## tetragonal Nb$_{9}$Ni$_{4}$Ge [I4/mcm, tetragonal]
DFT-PBE results
magnetization M: 0.00 Bohr magnetons per atom